Calculated properties

Crystal	Space group	Case	Theory	Remark	Substitution energy [eV]
Bi3OSe3	P6_3/m	H on the O site (H_O), 1 out of 4	DFT-r2SCAN	-	3.55
B4Ir3Rh3Sc2	P2/m	Pd on the Rh site (Pd_Rh) (site 1 of 3), 1 out of 6	SOGGA11	-	0.46
cubic palladium diselenide	-	Bi on the Pd site (Bi_Pd), 1 out of 8	SCAN+rVV10	doubtful: it includes the strain energy of another functional's geometry	1.15
CdHg4Te8Zn3	Cm	Sb on the Hg site (Sb_Hg) (site 1 of 4), 1 out of 12	DFT-HSE06	doubtful: it includes the strain energy of another functional's geometry	2.08
PtCu3	Pm-3m	Rh substituting for Pt, 1 in 8	DFT-PBEsol	-	0.81
OZr3	P6_322	Sc on the Zr site (Sc_Zr), 1 out of 18	BEEF-vdW	doubtful: it includes the strain energy of another functional's geometry	-0.12
diplatinum silicide	P31m	Ir on the Pt site (Ir_Pt) (11-fold site), 1 out of 18	DFT-r2SCAN	-	0.61
CaCuO2	P4/mmm	Nb on the Ca site (Nb_Ca), 1 out of 8	DFT-HSE06	doubtful: this method may have relaxed the cell to another structure than the given one	-0.55
monoclinic indium orthoniobate	-	Na on the In site (Na_In), 1 out of 4	DFT (LDA)	doubtful: it includes the strain energy of another functional's geometry	4.44
TiHf4NbC6	P3m1	V substituting for Hf (site 1 of 4), 1 in 16	MACE-MPA-0 (machine-learned potential)	-	1.80
Mn3Fe3Ni	R3m	Ru substituting for Fe (next to 6 Fe, 5 Mn and 3 Ni), 1 in 12	r2SCAN-L	doubtful: it includes the strain energy of another functional's geometry	0.17
Mo3TaW4	Pmmm	Cr on the Mo site (Cr_Mo) (site 1 of 2), 1 out of 12	DFT-PBEsol	-	0.42